First-principles data

Task: estimate the PBE0-D3(BJ) result for the gas-phase reaction TaF5(AsH3) → TaF5 + AsH3.
Answer: Ta-As bond length to the leaving ligand in the reactant 2.898 Å, Wiberg-Mayer bond order to the leaving group (total) 0.36, relaxed force constant of the bond that breaks 51 N/m, Bader fragment charge of the leaving ligand before dissociation 0.16 e and unrelaxed electronic dissociation energy 82 kJ/mol

Task: estimate the PBE0-D3(BJ) result for the gas-phase reaction TaCl5(AsH3) → TaCl5 + AsH3.
Answer: Ta-As bond length to the leaving ligand in the reactant 2.816 Å, Wiberg-Mayer bond order to the leaving group (total) 0.41, relaxed force constant of the bond that breaks 66 N/m, Bader fragment charge of the leaving ligand before dissociation 0.17 e and unrelaxed electronic dissociation energy 93 kJ/mol